Calculated properties

According to harmonic transition-state theory on optB88-vdW//rev-vdW-DF2, the reaction SiH3CH3* → CH3* + SiH3* on Si-terminated C54-TiSi2(111) precovered with 17.6 Ti per nm² (1.36 nm² cell) (remark: the same calculation in rev-vdW-DF2 missed its lab check on clean surfaces' barriers; the barrier may be far too high, as the path may not begin at the reactant's lowest pose; the program warned about an electronic state; the path may rise further; only an estimate, as no saddle converged; further bonds break past the saddle) has a log10 of the reaction probability per collision from the gas (300 °C) of 0.0.
At the harmonic transition-state theory on rev-vdW-DF2 level, the cleavage of CH3CH(CH3)OH* into CH3C(CH3)OH* and H* on the (111) face of rhodium predosed with 2.5 Me-amd per square nanometre (1.57 nm² cell, Me-amd: N,N'-dimethylacetamidinate) (remark: this method missed its lab check on clean surfaces' barriers; any barrier to entering the layer is left out; may be too fast, as any rise to the separated fragments isn't counted) shows a log10 of the reaction probability per collision from the gas (300 °C, if the layer doesn't block it) of -5.2.
At the harmonic transition-state theory on RPBE//rev-vdW-DF2 level, the reaction Mo(PhMe)2* → Mo(PhMe)* + PhMe* on Mo(110) precovered with 1.1 PhMe per nm² (surface cell area 1.75 nm²) (remark: the barrier may be far too high, as the path may not begin at the reactant's lowest pose; the path may rise further; any barrier to entering the layer is left out; only an estimate, as no saddle converged; may be too fast, as any rise to the separated fragments isn't counted) shows a log10 of the reaction probability per collision from the gas (300 °C, if the layer doesn't block it) of -16.6.
At the harmonic transition-state theory on rev-vdW-DF2 level, the reaction HCOOH* → COOH* + H* on Ir(111) precovered with 2.9 CH2CHCH2 per nm² (1.03 nm² cell) (remark: this method missed its lab check on clean surfaces' barriers; any barrier to entering the layer is left out) shows a log10 of the reaction probability per collision from the gas (300 °C, if the layer doesn't block it) of -4.7.
At the harmonic transition-state theory on optB88-vdW//rev-vdW-DF2 level, the reaction Ru(C6H6)(tmm)* → Ru(cyclo[CCHCHCHCHCH])(tmm)* + H* on Ru(0001) precovered with 7.5 CO per nm² (1.59 nm² cell, tmm: trimethylenemethane) (remark: the same calculation in rev-vdW-DF2 missed its lab check on clean surfaces' barriers; any barrier to entering the layer is left out; may be too fast, as any rise to the separated fragments isn't counted) shows a log10 of the reaction probability per collision from the gas (300 °C, if the layer doesn't block it) of 0.0.
According to harmonic transition-state theory on RPBE//rev-vdW-DF2, the reaction Ni(acac)2* → Ni(acac)* + acac* on Al/Ni-terminated NiAl(110) precovered with 1.8 CH3CH(CH2)CH3 per nm² (1.64 nm² cell, acac: acetylacetonate) (remark: the barrier may be far too high, as the top wasn't joined to the reactant; no saddle, as the path falls straight to the products; may be too fast, as any rise to the separated fragments isn't counted) has a log10 of the reaction probability per collision from the gas (300 °C, if the layer doesn't block it) of -16.2.
According to harmonic transition-state theory on r²SCAN+rVV10//rev-vdW-DF2, the Si2H6* → 2 SiH3* step on the Si-terminated NiSi2(111) surface at a precoverage of 7.8 CO per nm² (surface cell area 1.15 nm²) (remark: the same calculation in rev-vdW-DF2 missed its lab check on clean surfaces' barriers; the layer has a lower arrangement that the search missed; counts from the reactant's rearranged layer; the top may be too high, as its layer is in a higher form than the reactant's; the layer is metastable) has a log10 of the reaction probability per collision from the gas (300 °C, if the layer doesn't block it) of -12.7.
At the harmonic transition-state theory on RPBE//rev-vdW-DF2 level, SiH2I2* → SiHI2* + H* on Br-precovered, Si-terminated TaSi2(10-12) (7.9 Br/nm²) (surface cell area 1.53 nm²) (remark: the layer has a lower arrangement that the search missed; the surface itself rearranges; the layer rearranges into a higher form than its reference, and a lower one may exist; may include a further rebuilding of the surface; the barrier may be far too high, as the top wasn't joined to the reactant; no saddle, as the path falls straight to the products) shows a log10 of the reaction probability per collision from the gas (300 °C, if the layer doesn't block it) of -36.6.